Calculated properties

Q: What does r²SCAN give for Cr3Pt12Al (space group P4/mmm)?
A: The bulk modulus B0 is 240 GPa.

Q: What does r²SCAN give for SrMgGa4 (space group #187)?
A: The mass density is 5.12 g/cc, the cohesion energy is 2.85 eV atom⁻¹ and the N(EF) is 0.253 per eV per atom.

Q: What does r²SCAN give for Ca3Pb2O7 (space group #36)?
A: The bulk modulus B0 is 120 GPa.

Task: estimate the r²SCAN result for PuTa2Ru3 (space group P-3m1).
Answer: E_form -0.2 eV atom⁻¹

Task: estimate the r2SCAN+rVV10 result for a Sr3Zn4Ge4(013) slab (space group #71).
Answer: specific surface energy 1.0 J m⁻²

Q: What does r²SCAN give for a single antimony impurity atom in ScZrN2 (space group #123)?
A: The solution enthalpy ΔH_sol of antimony is 4.30 eV, the E_sol(Sb) at the solubility limit is 4.30 eV and the Sb-induced volume change per dopant atom is 7.0 Å3.

Q: What does r2SCAN+rVV10 give for Mg8Pd (space group #139)?
A: The E_form is -0.1 eV atom⁻¹.

When HfSiSe (P4/nmm) is measured, the density is 8.65 g/cm³ (tetragonal, X-ray density).
Task: estimate the r²SCAN result for hafnium silicon selenide (HfSiSe) (space group #129).
Answer: mass density 8.20 g/cc, E_hull (compound itself excluded from the hull) -36 meV atom⁻¹, cohesion energy 5.62 eV atom⁻¹ and N(EF) 0.17 per eV per atom

Task: estimate the r²SCAN result for ScHfNb2C4 (space group #160).
Answer: net magnetization 0.0 μB per atom

Task: estimate the HSE06+D3 result for Al2GeSe (space group I-42d).
Answer: mean atomic volume 23 Å3/atom

Task: estimate the r²SCAN result for Zr7Ta8VC16 (space group #2).
Answer: maximum local moment m_max 1.32 μ_B, magnetization 0.00 T, magnitude of the spin polarization at the Fermi level 0.00 % and E(lowest non-FM order) − E(FM) -15 meV per magnetic atom

Task: estimate the r²SCAN result for a Sr7MgTa16O48(20-1) slab (space group #8).
Answer: specific surface energy 1.1 J m⁻²